Calculated properties

cubic InCr$_4$Te$_8$ (space group F$\bar{4}$3m), noncollinear tetrahedral spin configuration by PBEsol => theoretical energy gap 0.00 eV
tetragonal FeLaBaO$_4$ (space group I4mm) by MS-PBEl => density of states within about 0.2 eV of the Fermi energy 0.177 states/eV per atom, spin polarisation of the electronic states near the Fermi level -61.72 %, largest on-site spin moment 3.813 μ_B
monoclinic V$_3$Ca$_2$O$_8$ (space group C2/m) by HISS => theoretical energy gap 3.73 eV
rhombohedral TiSrH$_4$ (space group R$\bar{3}$m), at a pressure of 8 GPa by HSE06 => atomic volume 9.6 Å³/atom